DFT-r2SCAN gives Ni₂CoGa [C2/m] a ΔHf of -0.2 eV/atom. DFT-r2SCAN predicts that Ba₂AuAl₇ [P4mm] has a ΔHf of -0.4 eV/atom. DFT-r2SCAN gives LaGaGe₂ [P-3m1] a ΔHf of -0.6 eV/atom. DFT-r2SCAN predicts that MoSCl [F-43m] has a ΔHf of -1.1 eV/atom. DFT-r2SCAN gives LaMgAu₄In₂ [R-3m] a ΔHf of -0.6 eV/atom. r2SCAN+rVV10 predicts that Ce₂H₂BrCl₃ [P3m1] has a ΔHf of -2.0 eV/atom. DFT-r2SCAN gives Nb₄Mo₂Sn₃C₃ [C2/c] a ΔHf of -0.3 eV/atom. r2SCAN+U+rVV10 gives CsCaMnCl₅ [C2/c] a ΔHf of -2.2 eV/atom.